Calculated properties

triclinic Fe9Al7In5 in P1, #1 by r2SCAN => calculated bandgap energy 0.0 eV
trigonal ordered Mg2Si0.5Ge0.5O4 in P3m1, #156 by r2SCAN => ΔEf -2.8 eV/atom
Mg2Y in I41/amd, Lu substituting for Y, 1 in 8 by vdW-DF2 (remark: doubtful: it includes the strain energy of another functional's geometry) => energy of substitution 0.1 eV
monoclinic Nb4Co5Ni3 in Pm, #6 by r2SCAN => calculated bandgap energy 0.0 eV
TiSiO4 in P63mc by r2SCAN (remark: doubtful: the cell and its end members may not have kept one structure) => excess enthalpy over a mechanical mixture of P63/mmc SiO2 and P63/mmc TiO2 4.906 meV per atom
(100)-oriented monoclinic Cu2Ge3O8 surface in C2/m, #12, film 9.6 angstroms in thickness by r2SCAN (remark: not the ground state) => surface energy σ 0.6 J m-2
Ti5Ru3 in P4/mmm by HSE06 => calculated bandgap energy 0.0 eV
tetragonal Cs2Cd2AsBi in P4mm, #99, Al-for-Cd substitution (Al(Cd)), 1 out of 8 by HSE06 (remark: doubtful: it includes the strain energy of another functional's geometry) => energy of substitution 0.4 eV
PdGeS in Pca21, neutral Ge vacancy, 24-atom cell, from the pure elements by LDA (remark: doubtful: it includes the strain energy of another functional's geometry) => formation energy 3.4 eV
orthorhombic Cd2SnO4 in Pbam, #55 by DD-RSH-CAM => calculated maximum gap around the Fermi energy 3.065 eV, calculated HOMO-LUMO gap 3.065 eV
ScInAl in P-6m2, (11-20) surface, 7.0 Å film by r2SCAN+D3(BJ) (remark: doubtful) => density of states N(E) averaged over approximately EF ± 0.2 eV 0.662 states/eV per atom
rhombohedral Zn3Al4Ga in R-3m, #166 by MACE-MPA-0 (machine-learned potential) => c44 24.95 GPa, frequency of the highest optical mode at Γ in the computed cell 255.2 cm-1, VRH Poisson's ratio 0.392, polycrystalline longitudinal sound velocity 4.337 km s⁻¹, transverse acoustic velocity vT in polycrystalline form 1.829 km s⁻¹, Debye temperature from elastic wave velocities 242.8 K